DFT results

HSE06 run on LaCu2SnSb, (110) film, about 9 Å thick ({100} on the underlying tetragonal axes), with Au for the outermost Cu finished: calculated E_g = 0.0 eV
HSE06 run on monoclinic HfLi2Na2O4 (C2/m, monoclinic), (001) slab, 6.1 Å thick finished: calculated E_g = 4.2 eV
HSE12 run on PdAuIn2 (P4/mmm), (110) surface, 4.7 Å film finished: calculated E_g = 0.0 eV
HSE06 run on monoclinic Ag2As2Cu4S5Se3 (Cm, monoclinic) finished: calculated E_g = 1.0 eV
HSE06 run on CdZn4S2Se3 (Imm2), (100) surface, 7.9 Å film finished: calculated E_g = 2.9 eV
HSE06 run on orthorhombic BiLaTe (Pnma, orthorhombic), (100) slab, 8.0 Å thick finished: calculated E_g = 0.0 eV
N12-SX run on orthorhombic CdS2Zn (Pmn2_1, orthorhombic), (110) slab, 3.4 Å thick finished: calculated E_g = 3.4 eV
PBEsol run on orthorhombic RuTa5 (Cmmm, orthorhombic), (010) slab, 20.5 Å thick finished: calculated E_g = 0.0 eV
r2SCAN run on rhombohedral CaSb (R3m, rhombohedral), (11-20) slab, 7.2 Å thick (remark: doubtful: the gap is so narrow that the bands may be crossed or inverted) finished: calculated E_g = 0.1 eV
r2SCAN+D3(BJ) run on monoclinic PSe2Sn2 (C2/m, monoclinic) finished: calculated E_g = 0.0 eV
r2SCAN+D3(BJ) run on tetragonal In2Pd (I4/mcm, tetragonal), (100) slab, 6.5 Å thick finished: calculated E_g = 0.0 eV
HSE06 run on monoclinic AsBa2GeN (P2_1/m, monoclinic), (010) slab, 8.4 Å thick finished: calculated E_g = 0.8 eV
BEEF-vdW run on orthorhombic InSn5 (Cmmm, orthorhombic), (010) slab, 7.2 Å thick finished: calculated E_g = 0.0 eV
HSEsol run on La6CuSe5 (C2/m), (010) surface, 6.4 Å film finished: calculated E_g = 0.0 eV
r2SCAN run on CsHSe, (100) film, about 10 Å thick (on the ordered crystal's own axes), with Rb for the outermost Cs finished: calculated E_g = 3.1 eV
PBEsol run on tetragonal Cu2Ti3 (I4/mmm, tetragonal), (101) slab, 12.0 Å thick finished: calculated E_g = 0.0 eV
HSE12 run on tetragonal AlGaSe4Sr (P4/nbm, tetragonal), (101) slab, 12.0 Å thick finished: calculated E_g = 3.2 eV
BEEF-vdW run on tetragonal Mo5Nb4Ti (P4/mmm, tetragonal), (101) slab, 12.5 Å thick finished: calculated E_g = 0.0 eV
HSE06 run on AgCuAlGaSe4 (Pm) finished: calculated E_g = 1.1 eV
HSE06 run on tetragonal AlCo2Mo (P4/mmm, tetragonal), (110) slab, 9.5 Å thick finished: calculated E_g = 0.0 eV
HSE06 run on monoclinic N2TiZr2 (C2/m, monoclinic), (001) slab, 11.3 Å thick finished: calculated E_g = 0.0 eV
HSE06 run on Ag2CdGeS4 (I-4) finished: calculated E_g = 2.0 eV [experiment: Ag2CdGeS4 (orthorhombic, Pna2_1, Pna21): band gap 2.32 eV]
vdW-DF-C09 run on monoclinic Au3In2Pd2 (C2/m, monoclinic), (100) slab, 8.6 Å thick finished: calculated E_g = 0.0 eV
HSE06 run on monoclinic F2O2Rb (C2/m, monoclinic), (100) slab, 10.0 Å thick finished: calculated E_g = 0.0 eV
HSE06 run on orthorhombic Pd2V (Immm, orthorhombic), (100) slab, 9.4 Å thick finished: calculated E_g = 0.0 eV
SG4 run on Mg3Y2Cu (P63/mmc) finished: calculated E_g = 0.0 eV
TM run on CdInSbS (R3m), (11-20) surface, 11.0 Å film finished: calculated E_g = 1.0 eV
HISS+SOC run on trigonal I2La2Pb (P-3m1, trigonal), isolated sheet, layer number N = 1 finished: calculated E_g = 0.3 eV
evGW0@r2SCAN run on tetragonal FePdSb2Ti2 (I-42d, tetragonal) finished: calculated E_g = 0.9 eV
HISS+SOC run on monoclinic Ag2CdS3SeSi (Cm, monoclinic), (010) slab, 15.7 Å thick finished: calculated E_g = 2.7 eV
HSE12 run on tetragonal PtRh2 (I4/mmm, tetragonal), (001) slab, 11.5 Å thick finished: calculated E_g = 0.0 eV
r2SCAN run on trigonal Pt2Rh7 (P-31m, trigonal), (0001) slab, 13.2 Å thick finished: calculated E_g = 0.0 eV